Calculated properties

Crystal & Symmetry & System & Method & Remark & Result \\
\hline
InBiS$_3$ & P2$_1$/m & sulfur-on-indium antisite defect (S$_{In}$) & r²SCAN+rVV10 with HSE06 band edges & - & emission FWHM at 300 K for hole capture in charge state -1 0.39 eV \\
CaZrSi2O7 & C2 & P on Si's site & r²SCAN with HSE06 band edges & - & emission FWHM at 300 K for hole capture in charge state 0 0.76 eV \\
Nb$_2$Ba$_2$O$_7$ & Cmc2$_1$ & nitrogen at the oxygen position (N$_{O}$), Wyckoff position 4a (0, 0.15, 0.98) & r²SCAN with HSE06 band edges & - & PL FWHM (300 K, electron capture, initial charge 0) 0.71 eV \\
olivine-type Mg$_2$GeSe$_4$ & - & selenium vacancy defect (Vac$_{Se}$), 8d: 0.17, 0.52, 0.25 & r²SCAN with HSE06 band edges & further charges may be stable & PL FWHM (300 K, electron capture, initial charge +1) 0.53 eV \\
BeGeN2 & Pna21 & Be vacancy & r²SCAN with HSE06 band edges & further charges may be stable & PL FWHM (300 K, electron capture, initial charge -1) 0.55 eV \\
GaLiSi$_2$O$_6$ clinopyroxene & C2/c & magnesium at the gallium position (Mg$_{Ga}$) & r²SCAN with HSE06 band edges & further charges may be stable; The perfect crystal gains by a distortion that a defect or a carrier set off in another calculation, so it is probably unstable at 0 K, and these numbers are for the undistorted form & PL FWHM (300 K, electron capture, initial charge 0) 0.85 eV \\
VK$_3$O$_3$S & P2$_1$/m & molybdenum at the vanadium position (Mo$_{V}$) & r²SCAN with HSE06 band edges & further charges may be stable & emission FWHM at 300 K for hole capture in charge state 0 0.67 eV \\
HfV2O7 & Pa-3 & N on O's site, site 4b at 0.5 0.5 0.5 & r²SCAN with HSE06 band edges & - & PL FWHM (300 K, electron capture, initial charge 0) 0.71 eV \\
Pd$_3$P$_2$S$_8$ & P$\bar{3}$m1 & interstitial hydrogen atom (H$_{i}$) & r²SCAN+rVV10 with HSE06 band edges & further charges may be stable & emission FWHM at 300 K for hole capture in charge state -1 0.44 eV \\
HgMg$_2$S$_3$ & Fdd2 & iron at the magnesium position (Fe$_{Mg}$), Wyckoff position 8a (0, 0, 0) & r²SCAN with HSE06 band edges & - & emission FWHM at 300 K for hole capture in charge state 0 0.34 eV \\
RbH$_2$I$_3$O$_9$ & P1 & chlorine at the oxygen position (Cl$_{O}$), Wyckoff position 1a (0.0, 0.58, 0.06) & r²SCAN with HSE06 band edges & - & emission FWHM at 300 K for hole capture in charge state 0 0.71 eV \\
Al$_7$GaO$_{12}$ & R$\bar{3}$ & manganese at the gallium position (Mn$_{Ga}$) & r²SCAN with HSE06 band edges & - & PL FWHM (300 K, electron capture, initial charge +1) 0.85 eV \\